PBEsol gives Au_Ag in NiAgCu2In2 (P3m1) (1 out of 6) a DOS near E_F (about ±0.4 eV) of 0.343 states/eV per atom.